Computed values

* Mg2Zn3S2Te3 (R3m), (11-20) surface, 4.2 Å film: HSE06 hybrid DFT conduction band minimum below the vacuum level 2.80 eV